amorphous InGaZnO4 of low density (5.24 g/cm³), O atom (bonded to 3 In and 1 Ga; to 3 In without the defect; 3.94 Å from the defect) at interstitial H (charge -1; as a hydroxyl; nearest metals Zn at 2.5 Å, In at 2.7 Å, In at 2.9 Å, Zn at 3.0 Å and In at 3.4 Å) by HSE06 on r2SCAN geometries (remark: such values missed their lab check; a learned potential made the glass; the structure isn't a minimum in HSE06; it may ionize in a larger cell; metals trap two of the electrons, and in HSE06 such forms are almost never as stable as charge +1) -> NQCC C_Q for ¹⁷O 2.04 MHz